1.0×10²¹ cm⁻³ N-doped SiC (polytype 4H, P63mc, Si-site dopant fraction 2.08%), neutral dopant in a periodic supercell, hexagonal site with 4 C neighbors, undoped r2SCAN lattice parameters, 3m site symmetry, without SOC by HSE06 on r²SCAN geometries (remark: not checked against measurements; another form is close in energy, and other methods may prefer it) → calculated mean energy of the second-lowest minority-spin impurity band in the gap (above the valence band edge) 2.85 eV, calculated bottom of the second-lowest minority-spin impurity band in the gap (above the valence band edge) 2.84 eV, calculated top of the second-lowest minority-spin impurity band in the gap (above the valence band edge) 2.90 eV, filling of the second-lowest minority-spin impurity band in the gap 0.0 %, share on N of the second-lowest minority-spin impurity band in the gap 27 %, weight of the second-lowest minority-spin in-gap impurity band on the atoms neighboring N 32 %
4H-SiC (P63mc) at a substitutional Al doping level of 7.6×10²⁰/cm³ (1.56% of C lattice sites), neutral dopant in a periodic supercell, hexagonal site with 4 Si neighbors, undoped r2SCAN lattice parameters, 3m site symmetry, without SOC by LAK on r²SCAN geometries (remark: not checked against measurements; another form is close in energy, and other methods may prefer it) → calculated mean energy of the second-lowest minority-spin impurity band in the gap (above the valence band edge) 1.49 eV, calculated bottom of the second-lowest minority-spin impurity band in the gap (above the valence band edge) 1.23 eV, calculated top of the second-lowest minority-spin impurity band in the gap (above the valence band edge) 1.68 eV, filling of the second-lowest minority-spin impurity band in the gap 50 %, share on Al of the second-lowest minority-spin impurity band in the gap 21 %, weight of the second-lowest minority-spin in-gap impurity band on the atoms neighboring Al 32 %
hexagonal GaN (P63mc) with Ge substituting for 6.25% of the N atoms (2.7×10²¹ cm⁻³), non-SOC calculation, ordered array of neutral impurities, host at its undoped r2SCAN lattice constants by LAK on r²SCAN geometries (remark: not checked against measurements; the valence band edge is ill-defined) → calculated mean energy of the second-lowest minority-spin impurity band in the gap (above the valence band edge) 1.09 eV, calculated bottom of the second-lowest minority-spin impurity band in the gap (above the valence band edge) 0.80 eV, calculated top of the second-lowest minority-spin impurity band in the gap (above the valence band edge) 2.34 eV, filling of the second-lowest minority-spin impurity band in the gap 83 %, share on Ge of the second-lowest minority-spin impurity band in the gap 31 %, weight of the second-lowest minority-spin in-gap impurity band on the atoms neighboring Ge 27 %
SiC (polytype 3C, space group F-43m, dopant Ga, C-site dopant occupancy 3.7%, concentration 1.8×10²¹ cm⁻³), non-SOC calculation, ordered array of neutral impurities, host at its undoped r2SCAN lattice constants by r²SCAN (remark: not checked against measurements; the valence band edge is ill-defined) → calculated mean energy of the second-lowest minority-spin impurity band in the gap (above the valence band edge) 1.29 eV, calculated bottom of the second-lowest minority-spin impurity band in the gap (above the valence band edge) 0.92 eV, calculated top of the second-lowest minority-spin impurity band in the gap (above the valence band edge) 1.68 eV, filling of the second-lowest minority-spin impurity band in the gap 58 %, share on Ga of the second-lowest minority-spin impurity band in the gap 31 %, weight of the second-lowest minority-spin in-gap impurity band on the atoms neighboring Ga 25 %
1.3×10²¹ cm⁻³ Al-doped SiC (polytype 4H, P63mc, C-site dopant fraction 2.78%), charge-neutral periodic doping, quasicubic site bonded to 4 silicon atoms, cell fixed to the undoped r2SCAN lattice, dopant site symmetry 3m, no spin-orbit interaction by TASK on r²SCAN geometries (remark: not checked against measurements; another form is close in energy, and other methods may prefer it) → calculated mean energy of the second-lowest minority-spin impurity band in the gap (above the valence band edge) 1.46 eV, calculated bottom of the second-lowest minority-spin impurity band in the gap (above the valence band edge) 1.14 eV, calculated top of the second-lowest minority-spin impurity band in the gap (above the valence band edge) 2.11 eV, filling of the second-lowest minority-spin impurity band in the gap 81 %, share on Al of the second-lowest minority-spin impurity band in the gap 21 %, weight of the second-lowest minority-spin in-gap impurity band on the atoms neighboring Al 31 %
3.0×10²¹ cm⁻³ Al-doped SiC (polytype 4H, P63mc, C-site dopant fraction 6.25%), neutral dopant in a periodic supercell, hexagonal site with 4 Si neighbors, undoped r2SCAN lattice parameters, 3m site symmetry, without SOC by r²SCAN (remark: not checked against measurements; another form is close in energy, and other methods may prefer it) → calculated mean energy of the second-lowest minority-spin impurity band in the gap (above the valence band edge) 1.46 eV, calculated bottom of the second-lowest minority-spin impurity band in the gap (above the valence band edge) 0.99 eV, calculated top of the second-lowest minority-spin impurity band in the gap (above the valence band edge) 2.66 eV, filling of the second-lowest minority-spin impurity band in the gap 93 %, share on Al of the second-lowest minority-spin impurity band in the gap 22 %, weight of the second-lowest minority-spin in-gap impurity band on the atoms neighboring Al 33 %
1.0×10²¹ cm⁻³ In-doped SiC (polytype 4H, P63mc, C-site dopant fraction 2.08%), neutral dopant in a periodic supercell, hexagonal site with 4 Si neighbors, undoped r2SCAN lattice parameters, 3m site symmetry, without SOC by r²SCAN (remark: not checked against measurements; another form is close in energy, and other methods may prefer it) → calculated mean energy of the second-lowest minority-spin impurity band in the gap (above the valence band edge) 1.71 eV, calculated bottom of the second-lowest minority-spin impurity band in the gap (above the valence band edge) 1.60 eV, calculated top of the second-lowest minority-spin impurity band in the gap (above the valence band edge) 1.79 eV, filling of the second-lowest minority-spin impurity band in the gap 50 %, share on In of the second-lowest minority-spin impurity band in the gap 32 %, weight of the second-lowest minority-spin in-gap impurity band on the atoms neighboring In 25 %
4H-SiC (P63mc) with Sb on 6.25% of the C sites (3.0×10²¹ cm⁻³), periodic array of neutral dopants, site beside 4 Si (hexagonal), at the undoped r2SCAN lattice, site symmetry 3m, no spin-orbit coupling by LAK on r²SCAN geometries (remark: not checked against measurements; another form is close in energy, and other methods may prefer it; the valence band edge is ill-defined) → calculated mean energy of the second-lowest minority-spin impurity band in the gap (above the valence band edge) 1.16 eV, calculated bottom of the second-lowest minority-spin impurity band in the gap (above the valence band edge) 0.15 eV, calculated top of the second-lowest minority-spin impurity band in the gap (above the valence band edge) 1.96 eV, filling of the second-lowest minority-spin impurity band in the gap 99 %, share on Sb of the second-lowest minority-spin impurity band in the gap 44 %, weight of the second-lowest minority-spin in-gap impurity band on the atoms neighboring Sb 20 %
In-doped 3C-SiC (F-43m, 7.6×10²⁰ cm⁻³, 1.56% of C sites substituted), non-SOC calculation, ordered array of neutral impurities, host at its undoped r2SCAN lattice constants by TASK on r²SCAN geometries (remark: not checked against measurements) → calculated mean energy of the second-lowest minority-spin impurity band in the gap (above the valence band edge) 1.89 eV, calculated bottom of the second-lowest minority-spin impurity band in the gap (above the valence band edge) 1.73 eV, calculated top of the second-lowest minority-spin impurity band in the gap (above the valence band edge) 2.08 eV, filling of the second-lowest minority-spin impurity band in the gap 51 %, share on In of the second-lowest minority-spin impurity band in the gap 31 %, weight of the second-lowest minority-spin in-gap impurity band on the atoms neighboring In 25 %
SiC (polytype 3C, space group F-43m, dopant In, C-site dopant occupancy 3.12%, concentration 1.5×10²¹ cm⁻³), non-SOC calculation, ordered array of neutral impurities, host at its undoped r2SCAN lattice constants by HSE06 on r²SCAN geometries (remark: not checked against measurements) → calculated mean energy of the second-lowest minority-spin impurity band in the gap (above the valence band edge) 2.24 eV, calculated bottom of the second-lowest minority-spin impurity band in the gap (above the valence band edge) 2.05 eV, calculated top of the second-lowest minority-spin impurity band in the gap (above the valence band edge) 2.42 eV, filling of the second-lowest minority-spin impurity band in the gap 50 %, share on In of the second-lowest minority-spin impurity band in the gap 31 %, weight of the second-lowest minority-spin in-gap impurity band on the atoms neighboring In 26 %
Ga-doped 3C-SiC (F-43m, 7.6×10²⁰ cm⁻³, 1.56% of C sites substituted), non-SOC calculation, ordered array of neutral impurities, host at its undoped r2SCAN lattice constants by TASK on r²SCAN geometries (remark: not checked against measurements) → calculated mean energy of the second-lowest minority-spin impurity band in the gap (above the valence band edge) 1.35 eV, calculated bottom of the second-lowest minority-spin impurity band in the gap (above the valence band edge) 1.19 eV, calculated top of the second-lowest minority-spin impurity band in the gap (above the valence band edge) 1.51 eV, filling of the second-lowest minority-spin impurity band in the gap 52 %, share on Ga of the second-lowest minority-spin impurity band in the gap 30 %, weight of the second-lowest minority-spin in-gap impurity band on the atoms neighboring Ga 24 %
1.0×10²¹ cm⁻³ Ga-doped SiC (polytype 4H, P63mc, C-site dopant fraction 2.08%), neutral dopant in a periodic supercell, hexagonal site with 4 Si neighbors, undoped r2SCAN lattice parameters, 3m site symmetry, without SOC by TASK on r²SCAN geometries (remark: not checked against measurements; another form is close in energy, and other methods may prefer it; the valence band edge is ill-defined) → calculated mean energy of the second-lowest minority-spin impurity band in the gap (above the valence band edge) 1.17 eV, calculated bottom of the second-lowest minority-spin impurity band in the gap (above the valence band edge) 1.08 eV, calculated top of the second-lowest minority-spin impurity band in the gap (above the valence band edge) 1.25 eV, filling of the second-lowest minority-spin impurity band in the gap 50 %, share on Ga of the second-lowest minority-spin impurity band in the gap 31 %, weight of the second-lowest minority-spin in-gap impurity band on the atoms neighboring Ga 25 %
SiC (polytype 3C, space group F-43m, dopant Al, C-site dopant occupancy 3.12%, concentration 1.5×10²¹ cm⁻³), non-SOC calculation, ordered array of neutral impurities, host at its undoped r2SCAN lattice constants by r²SCAN (remark: not checked against measurements; the valence band edge is ill-defined) → calculated mean energy of the second-lowest minority-spin impurity band in the gap (above the valence band edge) 1.31 eV, calculated bottom of the second-lowest minority-spin impurity band in the gap (above the valence band edge) 1.21 eV, calculated top of the second-lowest minority-spin impurity band in the gap (above the valence band edge) 1.49 eV, filling of the second-lowest minority-spin impurity band in the gap 52 %, share on Al of the second-lowest minority-spin impurity band in the gap 20 %, weight of the second-lowest minority-spin in-gap impurity band on the atoms neighboring Al 30 %
3.0×10²¹ cm⁻³ In-doped SiC (polytype 4H, P63mc, C-site dopant fraction 6.25%), neutral dopant in a periodic supercell, hexagonal site with 4 Si neighbors, undoped r2SCAN lattice parameters, 3m site symmetry, without SOC by LAK on r²SCAN geometries (remark: not checked against measurements; another form is close in energy, and other methods may prefer it) → calculated mean energy of the second-lowest minority-spin impurity band in the gap (above the valence band edge) 1.85 eV, calculated bottom of the second-lowest minority-spin impurity band in the gap (above the valence band edge) 1.43 eV, calculated top of the second-lowest minority-spin impurity band in the gap (above the valence band edge) 2.15 eV, filling of the second-lowest minority-spin impurity band in the gap 100 %, share on In of the second-lowest minority-spin impurity band in the gap 32 %, weight of the second-lowest minority-spin in-gap impurity band on the atoms neighboring In 26 %